Q: What does PBEsol on HSE06 geometries give for the (Sb_Si–V_Si) defect complex in Si (charge -2, spin 1/2, about D3d symmetry, nucleus: Si with 4 Si at 2.36 to 2.37 Å, 6.06 Å from the atom with the most spin, mean of 6 alike) (remark: probably depends on the cell's size; sensitive to the k-mesh; the isotropic part lacks core polarization)?
A: The isotropic ²⁹Si hyperfine coupling a is -9.72 MHz and the axial ²⁹Si hyperfine coupling b (A∥ = a + 2b) is -0.87 MHz.